r²SCAN on HSE06 geometries gives Li on Zn's site next to Si on Ga's site in InGaZnO4 (P2/m) (Ga and Zn ordered in rows, charge +1, spin 1/2, about C1 symmetry, nucleus: O with 2 Ga at 1.86 to 2.08 Å and 2 Zn at 2.04 to 2.05 Å, 2.68 Å from the atom with the most spin) (remark: in a test radical the isotropic part was over 25% off the all-electron value) an isotropic ¹⁷O hyperfine coupling a of -3.32 MHz and an axial ¹⁷O hyperfine coupling b (A∥ = a + 2b) of -8.98 MHz.

r²SCAN+rVV10 predicts that the etch step (*O)2Si(OH)2 + HF(g) → (*O)2SiF(OH) + H2O(g) (HF replacing OH, with a neighbouring group of the surface as the proton's relay) on hydroxylated α-quartz SiO<sub>2</sub>(0001) with 9.7 geminal silanols per nm² (1.44 nm² surface cell) (remark: not checked against measurements) has an adsorption energy before reaction (negative if bound) of -0.58 eV, a reaction energy (from the separated reactants to the separated products) of -0.12 eV, a reaction energy (from the separated reactants to the adsorbed products, before desorption) of -0.52 eV and a desorption energy of the gaseous product of 0.41 eV.